First-principles data

With rev-vdW-DF2, we obtain for Ru substituting for one Ti atom at a depth of 5.1 Å in Si/Ti-terminated Ti5Si3(0001) a height of Ru above the clean surface's top atoms of -5.10 Å, a displacement of Ru from the lattice site of 0.22 Å, a distance from Ru to the nearest Si of 2.47 Å, a Bader charge of Ru of -0.87 e and a largest displacement of a host atom of 0.12 Å.

Calculations on Ru_Pt in PtSi(011) (Si-terminated, site depth 1.0 Å) (axis convention b < a < c) with rev-vdW-DF2 yield a height of Ru above the clean surface's top atoms of -0.96 Å, a displacement of Ru from the lattice site of 0.03 Å, a distance from Ru to the nearest Si of 2.31 Å, a Bader charge of Ru of -0.77 e and a largest displacement of a host atom of 0.18 Å.

Calculations on substitutional Ru at a top-layer Ni site of the Ni-terminated δ-Ni2Si(100) surface (axis convention b < a < c) with rev-vdW-DF2 yield a height of Ru above the clean surface's top atoms of 0.21 Å, a displacement of Ru from the lattice site of 0.21 Å, a distance from Ru to the nearest Si of 2.35 Å, a distance from Ru to the nearest Ni of 2.61 Å, a Bader charge of Ru of -0.52 e and a largest displacement of a host atom of 0.08 Å.

Calculations on Ru in place of one Si atom 0.6 Å below the Si-terminated hexagonal MoSi2(10-11) surface with rev-vdW-DF2 yield a height of Ru above the clean surface's top atoms of -0.38 Å, a displacement of Ru from the lattice site of 0.22 Å, a distance from Ru to the nearest Si of 2.44 Å, a distance from Ru to the nearest Mo of 2.69 Å, a Bader charge of Ru of -0.43 e and a largest displacement of a host atom of 0.17 Å.